Simulation summary

formula, symmetry, method, resistivity at 300 K [μΩ cm]
Sc2HfB6, P6/mmm, DFT (r2SCAN), 9